Calculated properties

Re-Ni-Ir compound Re3Ni2Ir (space group #51) by r2SCAN meta-GGA → root-mean-square Fermi velocity 3.10 10⁵ m/s, plasma frequency along a 4.22 eV, plasma frequency along b 3.70 eV, plasma frequency along c 2.90 eV
LaCu3Ni4O12 (lanthanum copper nickel oxide) (space group #204), (100) slab by r2SCAN meta-GGA → surface energy 1.49 J/m²
NaNpO3 (sodium neptunium oxide) (space group #62) by r2SCAN meta-GGA → bulk modulus 86 GPa
KTaSe2 (potassium tantalum selenide) (space group #194) by r2SCAN+rVV10 → volume 22.3 Å³ per atom
KNa5(C2O4)3 (space group P-1), (-131) surface by r2SCAN+rVV10 (remark: perhaps lowered by a distortion) → surface energy 0.36 J/m²
Al4Li20H7F25 (space group #146) by r2SCAN meta-GGA → energy of formation -2.72 eV per atom
Fe-Be-Al compound FeBeAl (space group #5) by r2SCAN meta-GGA → net moment 0.00 μB per atom
(010)-oriented V3CS surface (space group #63) by r2SCAN meta-GGA → surface energy 1.24 J/m²